The reaction N-H* + Hf(NMe2)4 → N-Hf(NMe2)3* + HNMe2 (Hf(NMe2)4 = tetrakis(dimethylamido)hafnium) on aminated monoclinic HfO2(001), with 3.8 bridging NH2 and 3.8 bridging OH per nm² (1.06 nm² cell, gas at 10 Pa) was studied in transition-state theory on HSE06-D3(BJ)//r²SCAN+rVV10 (remark: r2SCAN+rVV10 missed its lab check on sticking probabilities; crowded by its periodic images; the slab has a lower form; with estimated vibrations), where its log10 of the site-normalized net reaction rate in s⁻¹ at 150 °C, with competing channels neglected equals 4.1, its log10 of the site-normalized net reaction rate in s⁻¹ at 250 °C, with competing channels neglected equals 3.6, its log10 of the site-normalized net reaction rate in s⁻¹ at 350 °C, with competing channels neglected equals 2.2 and its log10 of the site-normalized net reaction rate in s⁻¹ at 450 °C, with competing channels neglected equals 1.1.